{"formula": "bare m-ZrO2(-111) surface", "case": "C atom (in C2F3O2; bonded to 3 F and C) of reacted CF3COOH (split into C2F3O2 (on Zr) and H (on O)), coverage 0.75 per nm²", "xc": "r2SCAN+rVV10", "remark": "other products may be lower", "shortest C–F bond [Å]": 1.33, "longest C-F bond distance [Å]": 1.35, "bond distance R(C–C) [Å]": 1.55, "height h above the top non-H atom of the adsorbate-free slab [Å]": 2.6}
{"formula": "GB diffusion of O in the Σ5 (210)[001] symmetric tilt GB of fcc Ag", "xc": "r2SCAN", "remark": "this method missed its lab check", "diffusion barrier of interstitial O along [001] [eV]": 0.22, "diffusion barrier of interstitial O along [1-20] [eV]": 0.30}
{"formula": "bare (10-10) surface of GaN", "case": "ordered monolayer of the carboxylic acid C19H38O2 (R-COOH → RCOO* + H*, R = octadecyl, H* on a surface anion), 4.06 molecules per nm², 2 per cell", "xc": "r2SCAN+rVV10 on rev-vdW-DF2 geometries", "remark": "not checked against measurements", "SAM formation energy per molecule vs the unfunctionalized surface and gas-phase precursor (negative if exothermic) [eV]": -4.76}
{"formula": "GaP", "case": "Zn_Ga–Vac_Ga, in the lowest form on its migration path", "xc": "HSE06", "remark": "the pair may not be bound; a rival form or path lies close; not checked against measurements", "lowest principal value of the defect elastic dipole, q = -4, Fermi energy at the valence-band maximum (expansion positive) [eV]": -5.9, "middle principal elastic dipole moment at charge -4, Fermi level at VBM (sign convention: positive expands the crystal) [eV]": -5.5, "largest principal value of the elastic dipole tensor in charge state -4 with the Fermi level at the VBM (positive for lattice expansion) [eV]": -5.1}
{"formula": "one Hf adatom at the triangular-microfaceted B step of the Al(111) surface", "xc": "RPBE", "remark": "the same calculation in r2SCAN+rVV10 missed its lab check on barriers; the adatom is metastable, as it's lower once it enters or rearranges the surface", "upper-terrace diffusion barrier (hopping) [eV]": 0.169, "diffusion barrier for hopping along the lower step edge [eV]": 0.183, "E_hop for descent over the step (from the upper edge) [eV]": 0.864, "Ehrlich-Schwoebel (ES) barrier, hopping mechanism, as descent saddle minus terrace saddle [eV]": 0.838, "downhill exchange barrier at the step, from the upper edge [eV]": 0.033, "Ehrlich–Schwoebel barrier for exchange (step-descent saddle energy minus terrace saddle energy) [eV]": 0.008}
{"formula": "the transition state of the gas-phase oxidative addition RhCl(PF3) + CH3OH → RhH(CH3O)Cl(PF3)", "case": "triplet path", "xc": "ωB97X-D3(BJ)", "length of the O-H bond being cleaved [Å]": 1.51, "Mayer bond order of the breaking O–H bond": 0.28, "d(Rh–O) of the forming bond [Å]": 2.04, "Mayer bond order of the forming Rh-O bond": 0.53, "d(Rh–H) of the forming bond [Å]": 1.59, "Mayer bond order of the forming Rh-H bond": 0.63}
{"formula": "vapor-phase ligand metathesis of MoI4 with SiH2Cl2 giving MoHI3 and SiHCl2I", "xc": "transition-state theory with Eckart tunneling on PW6B95-D3(BJ)//ωB97X-D3(BJ) (ωB97X-V for some structures)", "remark": "not checked against measurements", "decadic logarithm of the reaction rate constant in cm³ per molecule per second at 100 °C in the high-pressure limit": -24.9, "decadic logarithm of the reaction rate constant in cm³ per molecule per second at 200 °C in the high-pressure limit": -22.8, "decadic logarithm of the reaction rate constant in cm³ per molecule per second at 300 °C in the high-pressure limit": -21.4, "decadic logarithm of the reaction rate constant in cm³ per molecule per second at 400 °C in the high-pressure limit": -20.3}
{"formula": "Bi3SbTe6", "sg": "R-3m, rhombohedral", "case": "B_i center, an ordered alloy", "xc": "DD-RSH-CAM", "remark": "a lower state may be missing; a further charge may be stable; this method missed its lab check", "lower limit of the stable charge states [e]": 0.00}